When Be3Mg2CdSe6 in C2 is calculated with PET-MAD-S 1.6 (machine-learned potential), the formation energy is -1.02 eV/atom. When Mg2NbN3 in Cmcm is calculated with RPA@r2SCAN, the formation energy is -1.10 eV/atom.